Simulation summary

CuAu-ordered Ga$_{0.5}$Al$_{0.5}$As, rhodium atom occupying a gallium lattice site, ordered phase of the alloy by HSE06 => emission linewidth at 300 K for electron capture by the 0 charge state 0.23 eV
4H-SiC [P63mc], K on Si's site, on the 2a site with 4 C neighbours at a mean 1.88 Å by DD-RSH-CAM => luminescence band width at 300 K for capture of a hole by the defect with charge -1 0.33 eV
3R-MoS$_{2}$, chromium atom occupying a molybdenum lattice site by DD-RSH-CAM (remark: this method missed its lab check on levels) => emission linewidth at 300 K for electron capture by the 0 charge state 0.19 eV
wurtzite ZnO [P63mc], Ag on Zn's site by HSE06 => emission linewidth at 300 K for electron capture by the 0 charge state 0.57 eV
ZrO2 [Pca21], interstitial Ru by DD-RSH-CAM (remark: a lower state may be missing; this method missed its lab check on levels) => emission linewidth at 300 K for electron capture by the +3 charge state 0.65 eV
GaAl7N8 [Cm], Cd on Ga's site, an ordered alloy by DD-RSH-CAM (remark: a lower state may be missing; this method missed its lab check on levels) => emission linewidth at 300 K for electron capture by the 0 charge state 0.55 eV
sphalerite ZnSe, ruthenium atom occupying a zinc lattice site by DD-RSH-CAM => luminescence band width at 300 K for capture of a hole by the defect with charge -1 0.26 eV
alpha-GaN, platinum atom occupying a gallium lattice site by DD-RSH-CAM => emission linewidth at 300 K for electron capture by the +1 charge state 0.52 eV
zinc-blende AlP [F-43m], interstitial Cr by DD-RSH-CAM (remark: a lower state may be missing; this method missed its lab check on levels) => emission linewidth at 300 K for electron capture by the +2 charge state 0.29 eV
rhombohedral ZnInGaO$_{4}$ [R3m], boron atom occupying a gallium lattice site by DD-RSH-CAM => emission linewidth at 300 K for electron capture by the +1 charge state 0.67 eV
orthorhombic ordered Hf$_{0.5}$Zr$_{0.5}$O$_{2}$ [Cmmm], yttrium atom occupying a hafnium lattice site by HSE06 (remark: a lower state may be missing; a charge may not be stable; not checked against measurements) => emission linewidth at 300 K for electron capture by the 0 charge state 0.72 eV
rock salt MgO, nitrogen atom occupying an oxygen lattice site by HSE06 (remark: not checked against measurements) => emission linewidth at 300 K for electron capture by the 0 charge state 0.76 eV
ferroelectric LiNbO$_{3}$, ruthenium atom occupying a niobium lattice site by DD-RSH-CAM => luminescence band width at 300 K for capture of a hole by the defect with charge -1 0.70 eV
rutile (TiO$_{2}$), interstitial tantalum atom by HSE06 (remark: a lower state may be missing; a less sure level; an unsure finite-size correction; the guest may have taken a host atom's site; this method missed its lab check on levels) => luminescence band width at 300 K for capture of a hole by the defect with charge +4 0.65 eV
diamond cubic Si [Fd-3m], Er on Si's site by HSE06 (remark: not converged with the cell's size; a charge may not be stable; not checked against measurements) => emission linewidth at 300 K for electron capture by the 0 charge state 0.28 eV
cubic C [Fd-3m], interstitial palladium atom by HSE06 (remark: a lower state may be missing; not converged with the cell's size; this method missed its lab check on levels) => luminescence band width at 300 K for capture of a hole by the defect with charge -1 0.33 eV
C-type Y$_{2}$O$_{3}$, interstitial nitrogen atom by DD-RSH-CAM (remark: a lower state may be missing; a charge may not be stable; this method missed its lab check on levels) => emission linewidth at 300 K for electron capture by the +1 charge state 0.96 eV
greenockite (CdS), silver atom occupying a cadmium lattice site by HSE06 (remark: a lower state may be missing) => emission linewidth at 300 K for electron capture by the 0 charge state 0.29 eV
rhombohedral AlF$_{3}$, iron atom occupying an aluminum lattice site by DD-RSH-CAM (remark: this method missed its lab check on levels) => luminescence band width at 300 K for capture of a hole by the defect with charge -1 0.91 eV
BN [F-43m], Mg on B's site by HSE06 (remark: not checked against measurements) => emission linewidth at 300 K for electron capture by the 0 charge state 0.57 eV
ZnTe [F-43m], Ge on Te's site by DD-RSH-CAM => emission linewidth at 300 K for electron capture by the -1 charge state 0.33 eV
ferroelectric LiTaO$_{3}$ [R3c], tin atom occupying a tantalum lattice site by DD-RSH-CAM (remark: this method missed its lab check on levels) => emission linewidth at 300 K for electron capture by the 0 charge state 0.81 eV
bixbyite In$_{2}$O$_{3}$ [Ia-3], silver atom occupying an indium lattice site, at the 24d position, 6 × O at ⟨d⟩ = 2.19 Å by DD-RSH-CAM => emission linewidth at 300 K for electron capture by the +1 charge state 0.59 eV
tetragonal PbTiO$_{3}$, phosphorus atom occupying a titanium lattice site by DD-RSH-CAM (remark: this method missed its lab check on levels) => luminescence band width at 300 K for capture of a hole by the defect with charge 0 0.74 eV
zinc blende GaAs, chromium atom occupying a gallium lattice site by DD-RSH-CAM (remark: may be too deep; this method missed its lab check on levels) => emission linewidth at 300 K for electron capture by the 0 charge state 0.23 eV
2H-MoSe$_{2}$ [P6$_{3}$/mmc], bromine atom occupying a selenium lattice site by HSE06 (remark: this method missed its lab check on levels) => luminescence band width at 300 K for capture of a hole by the defect with charge 0 0.21 eV
monoclinic ordered In$_{0.125}$Al$_{0.875}$N [Cm], yttrium atom occupying an indium lattice site, ordered phase of the alloy by DD-RSH-CAM => emission linewidth at 300 K for electron capture by the +1 charge state 0.61 eV
α-Al$_{2}$O$_{3}$, barium atom occupying an aluminum lattice site by HSE06 (remark: a lower state may be missing; not checked against measurements) => emission linewidth at 300 K for electron capture by the 0 charge state 0.75 eV
Zn4SeS3 [P-43m], As on Se's site, an ordered alloy by DD-RSH-CAM (remark: this method missed its lab check on levels) => emission linewidth at 300 K for electron capture by the 0 charge state 0.41 eV
low quartz (SiO$_{2}$), interstitial chromium atom by HSE06 (remark: a lower state may be missing; this method missed its lab check on levels) => emission linewidth at 300 K for electron capture by the +2 charge state 0.79 eV
tetragonal perovskite BaTiO$_{3}$, tantalum atom occupying a barium lattice site by HSE06 (remark: the perfect host is probably unstable at 0 K) => luminescence band width at 300 K for capture of a hole by the defect with charge +2 0.72 eV
rutile MgF$_{2}$ [P4$_{2}$/mnm], indium atom occupying a magnesium lattice site by HSE06 (remark: a charge may not be stable; this method missed its lab check on levels) => luminescence band width at 300 K for capture of a hole by the defect with charge 0 0.92 eV